First-principles data

| Crystal | Symmetry | Theory | Bulk modulus K [GPa] |
|---|---|---|---|
| Ba2SmCu4O8 | Cmmm | r2SCAN | 118 |
| BiInO6Te | P-31c | r2SCAN | 138 |
| La7Pt3 | P6_3mc | r2SCAN | 48 |
| La6FeSn2 | Fm-3m | r2SCAN | 40 |